{"compound": "tetragonal CoGe₂V", "space_group": "P4/nmm, #129", "system": "-1% isotropic strain within the (001) plane", "method": "HSE06 hybrid DFT", "cell volume per atom [Å³/atom]": 13.1}
{"compound": "orthorhombic AgS₂Tl", "space_group": "Amm2, #38", "method": "r2SCAN meta-GGA", "volumetric mass density [g/cm^3]": 6.044, "mean distance to the closest neighbouring atom [Å]": 2.525, "length of lattice vector a [Å]": 8.417, "b [Å]": 8.376, "lattice parameter c [Å]": 11.73, "mean first-shell distance at the Tl site [Å]": 2.587}